Computed values

Calculations on CoAu2CuSn2 (space group Immm, orthorhombic) with PBEsol (remark: not the ground state) yield a near-Fermi-level density of states (DOS, window half-width ≈ 0.2 eV) of 0.628 states/eV per atom, a spin polarization near the Fermi level of -33.79 %, a Hill shear modulus of 32.03 GPa, a polycrystalline Young's modulus (Hill) of 88.18 GPa, a maximum local spin moment of 0.903 μB and a VRH Poisson's ratio of 0.376.
With LDA+SOC, we obtain for YMg2Si2 (space group C2/m, monoclinic) a near-Fermi-level density of states (DOS, window half-width ≈ 0.2 eV) of 0.402 states/eV per atom.
Calculations on HfV2C2 (space group R-3m, rhombohedral) with r2SCAN+SOC yield a near-Fermi-level density of states (DOS, window half-width ≈ 0.2 eV) of 0.377 states/eV per atom.
Calculations on L12 NiPt3 with TM yield a near-Fermi-level density of states (DOS, window half-width ≈ 0.2 eV) of 1.487 states/eV per atom, a Fermi-surface average of vF of 3.029 10⁵ m/s and a maximum local spin moment of 0.818 μB.
Calculations on MgLa3Y2 (space group P4/mmm, tetragonal) with rev-vdW-DF2 yield a near-Fermi-level density of states (DOS, window half-width ≈ 0.2 eV) of 1.444 states/eV per atom.
With r2SCAN+SOC, we obtain for antiperovskite La3InO a near-Fermi-level density of states (DOS, window half-width ≈ 0.2 eV) of 0.588 states/eV per atom.
With LDA, we obtain for A15 Mo3Pt (space group Pm-3n, cubic) a near-Fermi-level density of states (DOS, window half-width ≈ 0.2 eV) of 0.998 states/eV per atom.
Calculations on CaYCuAl (space group F-43m) (on the lattice of CaYCuGa) with PBEsol+SOC yield a near-Fermi-level density of states (DOS, window half-width ≈ 0.2 eV) of 0.620 states/eV per atom and a Fermi-surface average of vF of 4.512 10⁵ m/s.
With r²SCAN, we obtain for ZrNbMo4 (space group P-3m1, trigonal) (at the lattice parameters of WNbMo4) a near-Fermi-level density of states (DOS, window half-width ≈ 0.2 eV) of 0.610 states/eV per atom.
Calculations on Ba3GeN (space group Pm-3m, cubic) (at the lattice parameters of Ba3SnN) with PBEsol yield a near-Fermi-level density of states (DOS, window half-width ≈ 0.2 eV) of 1.369 states/eV per atom, a free-carrier plasma energy averaged over all directions of 2.891 eV and a directionally averaged resistivity–mean free path product of 15.45 10⁻¹⁶ Ω m².
Calculations on Ge5C3 (space group Cm) (+2% biaxial strain in the (001) plane) with GFN1-xTB (tight binding) yield a near-Fermi-level density of states (DOS, window half-width ≈ 0.2 eV) of 0.141 states/eV per atom, a strain energy of 3.768 meV/atom and an average in-plane stress (tensile positive) of 2.289 GPa.
Calculations on Pd4Ni (space group I4/mmm, tetragonal) (-1% strain applied along the [110] axis) with LDA yield a near-Fermi-level density of states (DOS, window half-width ≈ 0.2 eV) of 1.799 states/eV per atom, a spin polarization near the Fermi level of -35.04 % and a maximum local spin moment of 0.816 μB.